Calculated properties

According to r2SCAN, Sr2Ag4GaSn3 (P-4m2, no. 115) has a first-neighbor distance r(Ag–Sn) of 2.72 angstrom, a first-neighbor distance r(Ag–Ga) of 2.76 angstrom and a first-neighbor distance r(Sr–Sn) of 3.51 angstrom. According to r2SCAN+rVV10, C4H3N5O3 (P2_1/c, no. 14) has a first-neighbor distance r(C–H) of 1.09 angstrom, a shortest N–N distance of 1.12 angstrom, a first-neighbor distance r(C–O) of 1.22 angstrom, a first-neighbor distance r(O–N) of 1.23 angstrom and a first-neighbor distance r(C–N) of 1.31 angstrom.